Simulation summary

[r2SCAN+D3(BJ)] ordered Hf0.8Zr0.2Se2 (C2/m, no. 12): heat of formation = -1.56 eV per atom
[rVV10] HfZr2S2Se4 (Cm, no. 8): heat of formation = -1.43 eV per atom
[r2SCAN meta-GGA] intermetallic RhNi4Al5 (P4/mmm, no. 123): heat of formation = -0.77 eV per atom
[DFT (PBEsol)] ordered Ba0.75Sr0.25InP (I4mm, no. 107): heat of formation = -0.68 eV per atom
[r2SCAN meta-GGA] Co4Al5Si (C2/m): heat of formation = -0.40 eV per atom
[DFT (PBEsol)] sodium tin iodide (Na2SnI4) (Cmmm, no. 65): heat of formation = -1.11 eV per atom
[r2SCAN+SOC] intermetallic Pt2Au3Ag2 (C2/m, no. 12) (remark: doubtful: it includes the strain energy of another functional's geometry): heat of formation = -0.04 eV per atom
[DFT (PBEsol)] Y8C3N (R-3m, no. 166): heat of formation = -0.56 eV per atom
[HSE06 hybrid DFT] TlSe-type InGaSe2 (I4/mcm) (remark: doubtful: it includes the strain energy of another functional's geometry): heat of formation = -0.61 eV per atom
[r2SCAN meta-GGA] lithium aluminum selenide (LiAlSe2) (I-42d, no. 122): heat of formation = -1.27 eV per atom
[DFT-LDA] calcium nitride (Ca3N2) (P-3m1, no. 164) (remark: doubtful: it includes the strain energy of another functional's geometry): heat of formation = -1.03 eV per atom; vs measured: Ca3N2 (Ia-3): formation enthalpy -439.6 kJ/mol (298 K)
[r2SCAN+SOC] ordered Sr1.5Ca0.5RhAgN (Fmmm, no. 69): heat of formation = -0.55 eV per atom
[SCAN+rVV10] ordered MoS0.5Se0.5Te (Cm, no. 8) (remark: doubtful: it includes the strain energy of another functional's geometry): heat of formation = -0.54 eV per atom
[DFT (PBEsol)] NaAgGa2Se4 (I-4): heat of formation = -0.60 eV per atom
[HSE06 hybrid DFT] Mo6NiRh (Pm-3): heat of formation = 0.10 eV per atom
[AM05] intermetallic VCu2 (I4/mmm, no. 139) (remark: doubtful: it includes the strain energy of another functional's geometry): heat of formation = 0.10 eV per atom